Simulation summary

| Formula | Case | Theory | Remark | log10(rate on TiN(100) / rate on Si₃N₄) at 150 °C | log10(rate on TiN(100) / rate on Si₃N₄) at 250 °C |
|---|---|---|---|---|---|
| bare TiN(100) surface relative to an amorphous Si₃N₄ surface with NH₂ and NH densities of 4.3 and 4.3 nm⁻² | initial uptake of RuO4 after the inhibitor ethanethiol (100 Pa; a full layer wherever it stays), precursor pressure of 10 Pa | transition-state theory on optB88-vdW//r2SCAN+rVV10 (no better than guessing on published processes) | r2SCAN+rVV10 missed its lab check on sticking probabilities; first steps on ideal surfaces, not a film's selectivity; one patch of a glass that a learned potential made; the slab has a lower form; this approach missed its lab check on selectivity; uptake on TiN(100) is rough | 7.9 | 7.3 |